{"formula": "CdMgSSe", "sg": "R3m", "xc": "PET-OMat-S (machine-learned potential)", "volume [Å³ per atom]": 26.4}
{"formula": "Mn₂OS", "sg": "R3̄m", "case": "ferromagnetically ordered", "xc": "PBE+U", "density of states within about 0.4 eV of the Fermi level [states/eV per atom]": 0.127, "spin polarisation near the Fermi level [%]": 23.77, "largest spin moment on one atom [μB]": 4.446}